Simulation summary

r2SCAN+rVV10 run on α-cristobalite SiO₂(101) slab with 4.9 single Si–OH groups per square nanometer of surface, reaction O-SiHCl2* + N2O → O-SiCl2(OH)* + N2 (oxidant's insertion; following O-H* + SiHCl3 → O-SiHCl2* + HCl; the grafted Si is bonded to one O of the surface), simulation box cross-sectional area: 1.63 nm2 (remark: charges from the smooth valence density) finished: Bader charge of the reacting Si atom at the transition state = 2.97 e, Bader charge of the reacting H atom at the transition state = -0.40 e, Bader charge of the reacting N atom at the transition state = 0.05 e, Bader charge of the reacting O atom at the transition state = -0.60 e